{"compound": "bare W(110)", "system": "C atom (bonded to O and Ru, and to 2 W of the surface) of intact adsorbed RuCpEt(CO)2, coverage 0.88 per nm²", "method": "r2SCAN+rVV10", "internuclear distance of the carbon-oxygen bond [Å]": 1.28, "internuclear distance of the carbon-ruthenium bond [Å]": 2.13, "shortest C–W bond length to the surface [Å]": 2.06, "maximum bond length r_max(C–W_surf) [Å]": 2.22, "height above the topmost non-hydrogen atom of the adsorbate-free surface [Å]": 1.7}